DFT results

With r2SCAN, we obtain for TiTaCu5Pt in Pmm2 (ε_biax = -1.2% in the (001) plane) a lattice parameter a of 2.642 Å, a b of 4.344 Å, a unit cell dimension c of 9.370 Å, a crystallographic density Dx of 11.45 g/cc, a mean nearest-neighbour distance of 2.617 Å and a shortest Ta nearest-neighbour distance of 2.642 Å. Calculations on Ag5Ge in C2/m with PET-MAD-S 1.6 (machine-learned potential) yield a V/N of 17.4 Å³ per atom.